DFT results

OH-terminated α-cristobalite SiO2(101) with 4.9 OH nm⁻² as single silanols, reaction O-SiH2I* + H2O2 → O-SiHI(OH)* + H2O (oxidant's insertion; following O-H* + SiH2I2 → O-SiH2I* + HI; the grafted Si is bonded to one O of the surface), lateral cell size 1.63 nm² by HSE06-D3(BJ)//r²SCAN+rVV10 with a ωB97M-V cluster correction (remark: not checked against measurements) -> adsorption energy before reaction (negative if bound) -0.70 eV
β-Si3N4(10-10) with a mixed termination of 4.5 NH2 nm⁻² and 4.5 NH nm⁻², etch step (*N)SiF3 + HF(g) → *NH + SiF4(g) (HF breaking the last Si-N back bond, with a neighbouring group of the surface as the proton's relay; once the site has reacted with 2 HF; the site also has a dative bond to *NH2), 1.32 nm² slab model by r²SCAN+rVV10 (remark: not checked against measurements) -> adsorption energy before reaction (negative if bound) -0.84 eV, reaction energy (from the separated reactants to the separated products) -0.40 eV, reaction energy (from the separated reactants to the adsorbed products, before desorption) -0.83 eV, desorption energy of the gaseous product 0.43 eV
mono-F-terminated Si(111), one F per top-layer Si, etch step (*Si)SiF3 + Cl(g) → *Si• + SiClF3(g) (Cl• breaking the last Si-Si back bond; once the site has reacted with 2 F2), A = 1.15 nm² per surface cell by r²SCAN+rVV10 (remark: not checked against measurements; an adsorbed atom starts beneath the surface; without the halogen atom's spin-orbit coupling) -> adsorption energy before reaction (negative if bound) -0.12 eV, reaction energy (from the separated reactants to the separated products) -2.79 eV
2×1-reconstructed clean Ge(001), reaction H2S(g) → SH* + H* (dissociative adsorption) at neighbouring atoms of two dimers in one row (bare Ge and bare Ge), lateral cell area of 2.56 nm² by HSE06-D3(BJ)//r²SCAN+rVV10 (remark: not checked against measurements) -> adsorption energy before reaction (negative if bound) -0.83 eV, reaction energy (from the separated reactants to the product) -1.49 eV